Simulation summary

r²SCAN on HSE06 geometries predicts that the H-B pair (H_i–B_Al) in wurtzite aluminum nitride in #186 (charge 0, spin 1/2, about Cs symmetry, nucleus: Al with 4 N at 1.87 to 1.93 Å, 3.1 Å from the atom with the most spin, mean of 2 alike) (remark: this charge is never the stable one) has a ²⁷Al quadrupolar coupling constant of 2.81 MHz and a site spin magnetisation (Voronoi-cell integration) of 0.011 electrons.
HSE06 on r²SCAN geometries gives a Zn atom (bonded to 4 O; 3.24 Å from the defect) at interstitial H (charge +1; as a hydroxyl; nearest metals In at 2.5 Å, In at 2.6 Å, In at 2.7 Å, In at 2.8 Å and In at 3.2 Å) in a-In-Zn-O (cation ratio In:Zn = 5:1) (remark: such values missed their lab check; a learned potential made the glass) a ⁶⁷Zn NQCC (C_Q) of -14.1 MHz.
ωB97X-D3(BJ) gives the vapor-phase conversion of RhCl3 to Rh(CH3CH(CH3)O)Cl2 by protonolysis with CH3CH(CH3)OH (byproduct HCl) a H–O bond length (reacting bond, second reactant) of 0.96 Å and a Mayer bond order of the second reactant's reacting hydrogen–oxygen bond of 0.98.
ωB97X-D3(BJ) gives gaseous Co(iPr-amd)2⁺ (triplet, cation of: bis(N,N'-diisopropylacetamidinato)cobalt) a Hirshfeld atomic charge of Co of 0.43 e, a least positive Hirshfeld charge on one N,N'-diisopropylacetamidinato ligand of 0.28 e, a most positive Hirshfeld charge on one N,N'-diisopropylacetamidinato ligand of 0.29 e, a Hirshfeld spin population on the Co atom of 1.78, a lowest Hirshfeld spin population on one N,N'-diisopropylacetamidinato ligand of 0.09 and a highest Hirshfeld spin population on one N,N'-diisopropylacetamidinato ligand of 0.13.